Simulation summary

Calculations on the band of the umbrella of CH3 bonded to three Mo (mixed with the antisymmetric deformation of CH3 bonded to three Mo; one mode per cell) at the reacting site after the step AlMe2(OiPr) → AlMe(OiPr)* + Me* on bare Mo(110) (1.1 nm² cell) with DFT-PBEsol (remark: not checked against measurements; the product may have lower forms) yield an infrared intensity per cell for polarization perpendicular to the surface of 3.2 km/mol.